Simulation summary

ZnNi9O10 (P-1) by r2SCAN+U (remark: without scattering by spins) -> lattice thermal conductivity along the a axis at 300 K from the Boltzmann transport equation with r2SCAN+U 21.13 W/m·K, lattice thermal conductivity along the b axis at 300 K (BTE, r2SCAN+U) 22.29 W/m·K, c-axis lattice thermal conductivity at 300 K from the Boltzmann transport equation with r2SCAN+U 20.02 W/m·K, maximum directional κL at 300 K from the r2SCAN+U phonon Boltzmann transport equation 22.33 W/m·K, average lattice thermal conductivity of the isotopically pure crystal at 300 K (BTE, r2SCAN+U) 21.59 W/m·K
BaW2O6 (C2/m) by r2SCAN+U (remark: without scattering by spins) -> lattice thermal conductivity along the a axis at 300 K from the Boltzmann transport equation with r2SCAN+U 4.01 W/m·K, lattice thermal conductivity along the b axis at 300 K (BTE, r2SCAN+U) 4.38 W/m·K, c-axis lattice thermal conductivity at 300 K from the Boltzmann transport equation with r2SCAN+U 2.21 W/m·K, maximum directional κL at 300 K from the r2SCAN+U phonon Boltzmann transport equation 4.38 W/m·K, average lattice thermal conductivity of the isotopically pure crystal at 300 K (BTE, r2SCAN+U) 3.55 W/m·K
copper titanium oxide Cu2Ti3O8 (C2/m) by r2SCAN+U (remark: without scattering by spins) -> lattice thermal conductivity along the a axis at 300 K from the Boltzmann transport equation with r2SCAN+U 3.06 W/m·K, lattice thermal conductivity along the b axis at 300 K (BTE, r2SCAN+U) 4.35 W/m·K, c-axis lattice thermal conductivity at 300 K from the Boltzmann transport equation with r2SCAN+U 3.79 W/m·K, maximum directional κL at 300 K from the r2SCAN+U phonon Boltzmann transport equation 4.35 W/m·K, average lattice thermal conductivity of the isotopically pure crystal at 300 K (BTE, r2SCAN+U) 3.78 W/m·K
CrO6PrTe (P-31c) by r2SCAN+U (remark: without scattering by spins) -> lattice thermal conductivity along the a axis at 300 K from the Boltzmann transport equation with r2SCAN+U 8.21 W/m·K, lattice thermal conductivity along the b axis at 300 K (BTE, r2SCAN+U) 8.21 W/m·K, c-axis lattice thermal conductivity at 300 K from the Boltzmann transport equation with r2SCAN+U 6.71 W/m·K, maximum directional κL at 300 K from the r2SCAN+U phonon Boltzmann transport equation 8.21 W/m·K, average lattice thermal conductivity of the isotopically pure crystal at 300 K (BTE, r2SCAN+U) 7.76 W/m·K
mcbirneyite (Cu3O8V2) by r2SCAN+U (remark: without scattering by spins) -> lattice thermal conductivity along the a axis at 300 K from the Boltzmann transport equation with r2SCAN+U 3.29 W/m·K, lattice thermal conductivity along the b axis at 300 K (BTE, r2SCAN+U) 2.16 W/m·K, c-axis lattice thermal conductivity at 300 K from the Boltzmann transport equation with r2SCAN+U 3.10 W/m·K, maximum directional κL at 300 K from the r2SCAN+U phonon Boltzmann transport equation 4.13 W/m·K, average lattice thermal conductivity of the isotopically pure crystal at 300 K (BTE, r2SCAN+U) 2.83 W/m·K
TlCu5V3O13 (P-1) by r2SCAN+U (remark: without scattering by spins) -> lattice thermal conductivity along the a axis at 300 K from the Boltzmann transport equation with r2SCAN+U 1.18 W/m·K, lattice thermal conductivity along the b axis at 300 K (BTE, r2SCAN+U) 1.54 W/m·K, c-axis lattice thermal conductivity at 300 K from the Boltzmann transport equation with r2SCAN+U 0.79 W/m·K, maximum directional κL at 300 K from the r2SCAN+U phonon Boltzmann transport equation 1.54 W/m·K, average lattice thermal conductivity of the isotopically pure crystal at 300 K (BTE, r2SCAN+U) 1.16 W/m·K
perovskite CrO3Y by r2SCAN+U (remark: without scattering by spins) -> lattice thermal conductivity along the a axis at 300 K from the Boltzmann transport equation with r2SCAN+U 9.59 W/m·K, lattice thermal conductivity along the b axis at 300 K (BTE, r2SCAN+U) 9.55 W/m·K, c-axis lattice thermal conductivity at 300 K from the Boltzmann transport equation with r2SCAN+U 9.68 W/m·K, maximum directional κL at 300 K from the r2SCAN+U phonon Boltzmann transport equation 9.68 W/m·K, average lattice thermal conductivity of the isotopically pure crystal at 300 K (BTE, r2SCAN+U) 9.64 W/m·K
lanthanum nickel oxide La4Ni3O8 (I4/mmm) by r2SCAN+U (remark: without scattering by spins) -> lattice thermal conductivity along the a axis at 300 K from the Boltzmann transport equation with r2SCAN+U 6.09 W/m·K, lattice thermal conductivity along the b axis at 300 K (BTE, r2SCAN+U) 6.09 W/m·K, c-axis lattice thermal conductivity at 300 K from the Boltzmann transport equation with r2SCAN+U 3.25 W/m·K, maximum directional κL at 300 K from the r2SCAN+U phonon Boltzmann transport equation 6.09 W/m·K, average lattice thermal conductivity of the isotopically pure crystal at 300 K (BTE, r2SCAN+U) 5.16 W/m·K
magnesium manganese fluoride Mg2MnF6 (P-31m) by r2SCAN+U (remark: without scattering by spins) -> lattice thermal conductivity along the a axis at 300 K from the Boltzmann transport equation with r2SCAN+U 8.78 W/m·K, lattice thermal conductivity along the b axis at 300 K (BTE, r2SCAN+U) 8.78 W/m·K, c-axis lattice thermal conductivity at 300 K from the Boltzmann transport equation with r2SCAN+U 6.84 W/m·K, maximum directional κL at 300 K from the r2SCAN+U phonon Boltzmann transport equation 8.78 W/m·K, average lattice thermal conductivity of the isotopically pure crystal at 300 K (BTE, r2SCAN+U) 8.16 W/m·K
MgNiO6Si2 (C2/c) by r2SCAN+U (remark: without scattering by spins) -> lattice thermal conductivity along the a axis at 300 K from the Boltzmann transport equation with r2SCAN+U 10.53 W/m·K, lattice thermal conductivity along the b axis at 300 K (BTE, r2SCAN+U) 10.37 W/m·K, c-axis lattice thermal conductivity at 300 K from the Boltzmann transport equation with r2SCAN+U 15.75 W/m·K, maximum directional κL at 300 K from the r2SCAN+U phonon Boltzmann transport equation 18.67 W/m·K, average lattice thermal conductivity of the isotopically pure crystal at 300 K (BTE, r2SCAN+U) 12.94 W/m·K
GaCr(BO3)2 (R-3) by r2SCAN+U (remark: without scattering by spins) -> lattice thermal conductivity along the a axis at 300 K from the Boltzmann transport equation with r2SCAN+U 24.69 W/m·K, lattice thermal conductivity along the b axis at 300 K (BTE, r2SCAN+U) 24.69 W/m·K, c-axis lattice thermal conductivity at 300 K from the Boltzmann transport equation with r2SCAN+U 22.14 W/m·K, maximum directional κL at 300 K from the r2SCAN+U phonon Boltzmann transport equation 24.69 W/m·K, average lattice thermal conductivity of the isotopically pure crystal at 300 K (BTE, r2SCAN+U) 24.32 W/m·K
barium nickel fluoride BaNiF4 (Cmc21) by r2SCAN+U (remark: without scattering by spins) -> lattice thermal conductivity along the a axis at 300 K from the Boltzmann transport equation with r2SCAN+U 1.95 W/m·K, lattice thermal conductivity along the b axis at 300 K (BTE, r2SCAN+U) 1.16 W/m·K, c-axis lattice thermal conductivity at 300 K from the Boltzmann transport equation with r2SCAN+U 1.60 W/m·K, maximum directional κL at 300 K from the r2SCAN+U phonon Boltzmann transport equation 1.95 W/m·K, average lattice thermal conductivity of the isotopically pure crystal at 300 K (BTE, r2SCAN+U) 1.57 W/m·K
ilmenite NiTiO3 (R-3) by r2SCAN+U (remark: without scattering by spins) -> lattice thermal conductivity along the a axis at 300 K from the Boltzmann transport equation with r2SCAN+U 12.00 W/m·K, lattice thermal conductivity along the b axis at 300 K (BTE, r2SCAN+U) 12.00 W/m·K, c-axis lattice thermal conductivity at 300 K from the Boltzmann transport equation with r2SCAN+U 12.57 W/m·K, maximum directional κL at 300 K from the r2SCAN+U phonon Boltzmann transport equation 12.57 W/m·K, average lattice thermal conductivity of the isotopically pure crystal at 300 K (BTE, r2SCAN+U) 12.32 W/m·K
Cu5Cr2O10 (P-1) by r2SCAN+U (remark: without scattering by spins) -> lattice thermal conductivity along the a axis at 300 K from the Boltzmann transport equation with r2SCAN+U 2.99 W/m·K, lattice thermal conductivity along the b axis at 300 K (BTE, r2SCAN+U) 2.14 W/m·K, c-axis lattice thermal conductivity at 300 K from the Boltzmann transport equation with r2SCAN+U 2.85 W/m·K, maximum directional κL at 300 K from the r2SCAN+U phonon Boltzmann transport equation 3.93 W/m·K, average lattice thermal conductivity of the isotopically pure crystal at 300 K (BTE, r2SCAN+U) 2.77 W/m·K
VMoO5 (P4/n) by r2SCAN+U+rVV10 (remark: without scattering by spins) -> lattice thermal conductivity along the a axis at 300 K from the Boltzmann transport equation with r2SCAN+U 7.14 W/m·K, lattice thermal conductivity along the b axis at 300 K (BTE, r2SCAN+U) 7.14 W/m·K, c-axis lattice thermal conductivity at 300 K from the Boltzmann transport equation with r2SCAN+U 2.93 W/m·K, average lattice thermal conductivity of the isotopically pure crystal at 300 K (BTE, r2SCAN+U) 5.79 W/m·K, maximum directional κL at 300 K from the r2SCAN+U phonon Boltzmann transport equation 7.14 W/m·K
chrysoberyl-type BeCr2O4 by r2SCAN+U (remark: without scattering by spins) -> lattice thermal conductivity along the a axis at 300 K from the Boltzmann transport equation with r2SCAN+U 40.55 W/m·K, lattice thermal conductivity along the b axis at 300 K (BTE, r2SCAN+U) 49.43 W/m·K, c-axis lattice thermal conductivity at 300 K from the Boltzmann transport equation with r2SCAN+U 53.17 W/m·K, maximum directional κL at 300 K from the r2SCAN+U phonon Boltzmann transport equation 53.17 W/m·K, average lattice thermal conductivity of the isotopically pure crystal at 300 K (BTE, r2SCAN+U) 48.49 W/m·K